DFT results

r2SCAN+U run on monoclinic KMnGeF5 (space group C2/c) finished: m*_DOS (electrons) = 6.7 m₀, effective DOS Nc (T = 300 K) = 4.4e+20 per cm³, splitting between the lowest CB and the next like-spin CB = 0.66 eV, hole effective mass = 7.8 m₀, hole density-of-states effective mass = 7.4 m₀, 300 K effective density of valence-band states NV = 5e+20 per cm³
r2SCAN+U run on LaNiO2(O2) (space group P-1) finished: m*_DOS (electrons) = 4.3 m₀, effective DOS Nc (T = 300 K) = 2.3e+20 per cm³, splitting between the lowest CB and the next like-spin CB = 0.22 eV, hole effective mass = 2.1 m₀, hole density-of-states effective mass = 2.4 m₀, 300 K effective density of valence-band states NV = 9.4e+19 per cm³
r²SCAN run on orthorhombic dibismuth tetroxide (space group Pnna) finished: m*_DOS (electrons) = 1.6 m₀, effective DOS Nc (T = 300 K) = 5.3e+19 per cm³, energy of the next conduction band above the lowest one = 0.03 eV, hole effective mass = 6.1 m₀, hole density-of-states effective mass = 12 m₀, 300 K effective density of valence-band states NV = 1.1e+21 per cm³
r2SCAN+U run on KCrSnO4 (space group Pm) finished: m*_DOS (electrons) = 0.52 m₀, effective DOS Nc (T = 300 K) = 9.4e+18 per cm³, splitting between the lowest CB and the next like-spin CB = 0.52 eV, hole effective mass = 7.5 m₀, hole density-of-states effective mass = 14 m₀, 300 K effective density of valence-band states NV = 1.3e+21 per cm³
r²SCAN run on orthorhombic Li2PbCdF8 (space group Cmmm) finished: m*_DOS (electrons) = 0.98 m₀, effective DOS Nc (T = 300 K) = 2.4e+19 per cm³, energy of the next conduction band above the lowest one = 3.66 eV, hole effective mass = 2.4 m₀, hole density-of-states effective mass = 13 m₀, 300 K effective density of valence-band states NV = 1.2e+21 per cm³
r²SCAN run on monoclinic Lu6Ge4O17 (space group P2/c) finished: m*_DOS (electrons) = 0.42 m₀, effective DOS Nc (T = 300 K) = 6.9e+18 per cm³, energy of the next conduction band above the lowest one = 1.38 eV, hole effective mass = 3.2 m₀, hole density-of-states effective mass = 6.2 m₀, 300 K effective density of valence-band states NV = 3.9e+20 per cm³
r²SCAN run on tetragonal PrCdAsO (space group P4/nmm) finished: m*_DOS (electrons) = 0.48 m₀, effective DOS Nc (T = 300 K) = 8.3e+18 per cm³, energy of the next conduction band above the lowest one = 0.04 eV, hole effective mass = 0.47 m₀, hole density-of-states effective mass = 1.9 m₀, 300 K effective density of valence-band states NV = 6.4e+19 per cm³
r2SCAN+rVV10 run on C2H4CdN8O2 (space group P-1) finished: m*_DOS (electrons) = 6.7 m₀, effective DOS Nc (T = 300 K) = 4.3e+20 per cm³, energy of the next conduction band above the lowest one = 0.04 eV, hole effective mass = 3.2 m₀, hole density-of-states effective mass = 3.7 m₀, 300 K effective density of valence-band states NV = 1.8e+20 per cm³
r²SCAN run on cubic gallium monoarsenide finished: m*_DOS (electrons) = 0.054 m₀, effective DOS Nc (T = 300 K) = 3.2e+17 per cm³, energy of the next conduction band above the lowest one = 2.96 eV, hole effective mass = 0.36 m₀, hole density-of-states effective mass = 1.2 m₀, 300 K effective density of valence-band states NV = 3.4e+19 per cm³; vs experiment: hole mass 0.5 m_e (298 K)
r2SCAN+rVV10 run on tetragonal AgGaSnSe4 (space group I-4) finished: m*_DOS (electrons) = 0.17 m₀, effective DOS Nc (T = 300 K) = 1.8e+18 per cm³, energy of the next conduction band above the lowest one = 1.66 eV, hole effective mass = 0.78 m₀, hole density-of-states effective mass = 1.5 m₀, 300 K effective density of valence-band states NV = 4.7e+19 per cm³
r2SCAN+rVV10 run on C10H13NO2S (space group P-1) finished: m*_DOS (electrons) = 6.6 m₀, effective DOS Nc (T = 300 K) = 4.3e+20 per cm³, energy of the next conduction band above the lowest one = 0.13 eV, hole effective mass = 9.4 m₀, hole density-of-states effective mass = 8.9 m₀, 300 K effective density of valence-band states NV = 6.6e+20 per cm³
r2SCAN+rVV10 run on Pb3EuI8 (space group R-3m) finished: m*_DOS (electrons) = 0.49 m₀, effective DOS Nc (T = 300 K) = 8.6e+18 per cm³, splitting between the lowest CB and the next like-spin CB = 0.05 eV, spin splitting between the conduction band edges = 0.00 eV, hole effective mass = 17 m₀, hole density-of-states effective mass = 6.4 m₀
r2SCAN+U run on Fr2CeAgBr6 (space group Fm-3m) finished: m*_DOS (electrons) = 10 m₀, effective DOS Nc (T = 300 K) = 8.5e+20 per cm³, splitting between the lowest CB and the next like-spin CB = 0.00 eV, spin splitting between the conduction band edges = 0.89 eV, hole density-of-states effective mass = 22 m₀, 300 K effective density of valence-band states NV = 2.5e+21 per cm³
r2SCAN+rVV10 run on Sr4Bi2S (space group I4/mmm) finished: m*_DOS (electrons) = 0.11 m₀, effective DOS Nc (T = 300 K) = 9.5e+17 per cm³, energy of the next conduction band above the lowest one = 0.35 eV, hole effective mass = 0.41 m₀, hole density-of-states effective mass = 0.63 m₀, 300 K effective density of valence-band states NV = 1.3e+19 per cm³
r²SCAN run on monoclinic Li2PdF4 (space group P2_1/c) finished: m*_DOS (electrons) = 19 m₀, effective DOS Nc (T = 300 K) = 2e+21 per cm³, energy of the next conduction band above the lowest one = 0.00 eV, hole effective mass = 1.6 m₀, hole density-of-states effective mass = 5.7 m₀, 300 K effective density of valence-band states NV = 3.4e+20 per cm³
r2SCAN+rVV10 run on orthorhombic Bi2SeS2 (space group Immm) finished: m*_DOS (electrons) = 0.71 m₀, effective DOS Nc (T = 300 K) = 1.5e+19 per cm³, energy of the next conduction band above the lowest one = 0.35 eV, hole effective mass = 0.31 m₀, hole density-of-states effective mass = 0.94 m₀, 300 K effective density of valence-band states NV = 2.3e+19 per cm³